First-principles data

Crystal	Case	Functional	Remark	Maximum possible log10 k∞ at 200 °C, k∞ in s⁻¹	Maximum possible log10 k∞ at 300 °C, k∞ in s⁻¹	Maximum possible log10 k∞ at 400 °C, k∞ in s⁻¹
gas-phase reaction Mo(C4H6)(CO)4 → Mo(CO)4 + butadiene	C4H6: butadiene	a collision-limit estimate on ωB97M-V//PBE0-D3(BJ)	not checked against measurements	-3.5	0.5	3.4